Calculated properties

* stepped silicon (001)-(2×1) surface, rebonded SB edge structure, all other surface sites capped by H, reaction C2H2(g) → C2H2* (addition to dangling bonds; one C atom bonds to each site) at the two atoms of the upper terrace's last dimer (bare Si and bare Si), 4.73 nm² cell: r2SCAN+rVV10 final-state C–Si bond length (shorter of the two bonds formed) 1.90 Å, bond length d_C–Si in the reaction product (longer of two new bonds) 1.90 Å
* α-cristobalite SiO2(101), θ(F) = 4.9 nm⁻², ligand transfer F* + In(CH3)3 → CH3* + InF(CH3)2, which hands CH3 to a top Si atom (originally bonded to 3 O and 1 F), 1.63 nm² cell: r2SCAN+rVV10 d(C–Si) of the new bond in the product 1.83 Å